Li2SrSiS4 (#121) by TASK -> calculated E_g^dir − E_g (TASK) 0.00 eV
Li2ZnCl4 (lithium zinc chloride) (#121) by TASK -> calculated E_g^dir − E_g (TASK) 0.00 eV
Zr2GeWN6 (#146) by TASK -> calculated E_g^dir − E_g (TASK) 0.20 eV
Mo(PO4)N (#36) by TASK -> calculated E_g^dir − E_g (TASK) 0.04 eV
LiMgBN2 (I-4m2) by TASK -> calculated E_g^dir − E_g (TASK) 1.13 eV
CaH2 (calcium dihydride) (#225) by TASK -> calculated E_g^dir − E_g (TASK) 2.47 eV
AgGaSnS4 (#82) by TASK -> calculated E_g^dir − E_g (TASK) 0.06 eV
osarsite (OsAsS) (#14) by TASK -> calculated E_g^dir − E_g (TASK) 0.32 eV
BeV2O6 (C2) by TASK -> calculated E_g^dir − E_g (TASK) 0.04 eV
BaSrSb2O6 (#146) by TASK -> calculated E_g^dir − E_g (TASK) 0.85 eV
ZnAu2Cl4 (#82) by TASK -> calculated E_g^dir − E_g (TASK) 0.00 eV
ReTeS (#216) by TASK -> calculated E_g^dir − E_g (TASK) 0.46 eV
fluorite-type strontium dibromide by TASK -> calculated E_g^dir − E_g (TASK) 0.00 eV
SrPH (#160) by TASK -> calculated E_g^dir − E_g (TASK) 0.91 eV
BaZnO2 (P3121) by TASK -> calculated E_g^dir − E_g (TASK) 0.02 eV
SnB2O3F2 (#157) by TASK -> calculated E_g^dir − E_g (TASK) 0.20 eV